Calculated properties

## orthorhombic K4CuNiS4 (space group I222, #23)
r2SCAN meta-GGA results
ΔEf: -0.99 eV per atom